DFT results

Q: What does MACE-MPA-0 (machine-learned potential) give for intermetallic NbRu<sub>3</sub>Al<sub>2</sub> [Cmmm] (+2.4% [001] uniaxial strain)?
A: The energy relative to the unstrained cell is 8.230 meV/atom and the uniaxial stress, positive in tension is 7.339 GPa.

Task: estimate the rigid-ion Morse (force field) result for monoclinic ZrO2 [P21/c] (+1.5% uniaxial strain along [010], other dimensions held).
Answer: energy relative to the unstrained cell 4.221 meV/atom and uniaxial stress, positive in tension 7.523 GPa

Q: What does SevenNet-0 (machine-learned potential) give for cobalt aluminide [Cm] (+2% biaxial strain parallel to (010), zero out-of-plane strain)?
A: The energy relative to the unstrained cell is 9.455 meV/atom and the mean in-plane stress, positive in tension is 5.976 GPa.

Q: What does PBE give for the barium zirconium titanium oxide Ba<sub>2</sub>ZrTiO<sub>6</sub> [Amm2] (ε<sub>biax</sub> = -1% in the (100) plane)?
A: The energy relative to the unstrained cell is 1.933 meV/atom and the mean in-plane stress, positive in tension is -2.226 GPa.

Q: What does PBE give for the lithium tantalum niobium oxide Li<sub>2</sub>TaNbO<sub>6</sub> [C2] (-4.5% biaxial strain parallel to (001), zero out-of-plane strain)?
A: The energy relative to the unstrained cell is 46.54 meV/atom and the mean in-plane stress, positive in tension is -13.96 GPa.

Task: estimate the PET-OMAD-S (machine-learned potential) result for Cd3SSeTe [Imm2] (biaxial ε∥ = +2%, (001) plane).
Answer: energy relative to the unstrained cell 3.292 meV/atom and mean in-plane stress, positive in tension 0.876 GPa

Task: estimate the MACE-MPA-0 (machine-learned potential) result for intermetallic WMo [Ama2] (ε<sub>biax</sub> = +1.6% in the (010) plane).
Answer: energy relative to the unstrained cell 6.573 meV/atom and mean in-plane stress, positive in tension 4.081 GPa

Q: What does PBE give for zirconium titanate [Pmn2<sub>1</sub>] (+2% biaxial strain parallel to (001), zero out-of-plane strain)?
A: The energy relative to the unstrained cell is 11.85 meV/atom and the mean in-plane stress, positive in tension is 4.683 GPa.

Q: What does MACE-MPA-0 (machine-learned potential) give for Hf2Zr3VN6 [C2] (-3% uniaxial strain along [010])?
A: The energy relative to the unstrained cell is 10.23 meV/atom and the uniaxial stress, positive in tension is -9.482 GPa.

Q: What does r2SCAN give for Ge<sub>2</sub>O<sub>6</sub>Sn [C2/c] (ε<sub>biax</sub> = +1% in the (001) plane)?
A: The energy relative to the unstrained cell is 1.490 meV/atom and the mean in-plane stress, positive in tension is 1.788 GPa.

Q: What does PBEsol give for the yttrium scandium gallium nitride YSc<sub>4</sub>GaN<sub>6</sub> [P4mm] (+2% [001] uniaxial strain)?
A: The energy relative to the unstrained cell is 2.785 meV/atom and the uniaxial stress, positive in tension is 3.901 GPa.

Q: What does PET-OMAD-S (machine-learned potential) give for the tantalum niobium nitride TaNbN<sub>2</sub> [P-6m2] (ε<sub>biax</sub> = +2% in the (0001) plane)?
A: The energy relative to the unstrained cell is 14.32 meV/atom and the mean in-plane stress, positive in tension is 10.60 GPa.

Q: What does PBE give for cassiterite (tin dioxide) (ε<sub>biax</sub> = +1% in the (001) plane)?
A: The energy relative to the unstrained cell is 1.717 meV/atom and the mean in-plane stress, positive in tension is 2.529 GPa.

Task: estimate the PBE result for CdSn2O5 [Cmcm] (-3% biaxial strain in the (001) plane).
Answer: energy relative to the unstrained cell 21.03 meV/atom and mean in-plane stress, positive in tension -7.406 GPa

Q: What does r2SCAN give for the barium lead tin oxide BaPbSn<sub>2</sub>O<sub>6</sub> [Amm2] (ε<sub>biax</sub> = -1.5% in the (100) plane)?
A: The energy relative to the unstrained cell is 6.842 meV/atom and the mean in-plane stress, positive in tension is -5.046 GPa.

Task: estimate the PBE+D3(BJ) result for 15R-ZnS [R3m] (+0.5% uniaxial strain along [1-100]).
Answer: energy relative to the unstrained cell 0.027 meV/atom and uniaxial stress, positive in tension 0.469 GPa